Computed values

## Ta(N(CH₃)₂) adsorbed on Al-terminated Al₃Ta(110)
rev-vdW-DF2 results
shortest bond from adsorbate Ta to surface Al: 2.68 Å
Ta-N bond length within the adsorbate: 1.97 Å
C-N bond length within the adsorbate: 1.46 Å